First-principles data

F (space group No. 176), under 2 GPa pressure
functional: CHGNet 0.3.0+D3(BJ) (machine-learned potential)
remark: doubtful: it relaxed to a cell whose proportions differ from the given one's by over 8%; without LO-TO splitting
highest phonon wavenumber at q = 0 (without LO–TO splitting): 1055 1/cm